First-principles data

CuPt-ordered InGaP₂, Ga(In)⁰, supercell size: 28 atoms by DFT-PBEsol → computed widest DOS gap near the Fermi level EF 0.714 eV, computed highest occupied to lowest unoccupied eigenvalue gap 0.714 eV [experimental value: undoped Ga0.5In0.5P (CuPt-ordered, R3m): band gap = 1.85 eV (298 K, ordered alloy, smallest gap observed)]
monoclinic SiGe (C2/c) by HSE06@PBE → computed Eg^dir 1.207 eV
GaAlBiAs (I212121) by PET-OMat-S (machine-learned potential) → shear modulus (VRH average) 28.61 GPa, modulus of elasticity (Hill average) 71.17 GPa, frequency of the highest optical mode at Γ in the computed cell 327.3 cm-1, mixing enthalpy with respect to P-4m2 GaAlBi₂ and P-4m2 GaAlAs₂ 27.21 meV per atom
Au2Pb (Fd-3m), neutral Au vacancy, 24-atom cell, Pb-rich by PET-OMat-S (machine-learned potential) → ΔEf 0.42 eV
hexagonal Ga₂SeS (P-6m2) by PBE+D3(BJ) → computed widest DOS gap near the Fermi level EF 0.992 eV, computed highest occupied to lowest unoccupied eigenvalue gap 0.992 eV
rhombohedral GeBi₂Te₄ (R-3m), sheet, 2 ML by DFT-PBEsol → ionization potential (IP) 4.92 eV
tetragonal SnSiS₄ (P-4m2), V(S)⁰ (next to 2 Sn), pure-element reservoirs, 24-atom supercell by PET-OMat-S (machine-learned potential) (remark: doubtful: it includes the strain energy of another functional's geometry) → ΔEf 0.49 eV
tantalum diselenide, Y(Ta) in a sheet, x_Y = 8.33% by DFT-PBE → thickness excluding van der Waals radii 3.484 Å, ⟨d⟩ from the doped site to its 6 NNs 2.826 Å, relative change in area per atom 2.352 %